Calculated properties

formula; symmetry; case; theory; density of states N(E) averaged over approximately E_F ± 0.4 eV [states/eV per atom]
Pt₂Cu₅Ge; Pbam; neutral germanium-site vacancy (V_Ge), supercell of 32 atoms; DFT (r2SCAN); 0.291
Y₃Cu₉Al₂; C2/m; -; DFT (r2SCAN); 0.488
Pd₂SnSe₃; P3̄; neutral palladium self-interstitial (Pdᵢ), supercell of 36 atoms; DFT (r2SCAN); 0.489
Mo₂P₃; P6̄m2; -; HISS; 0.147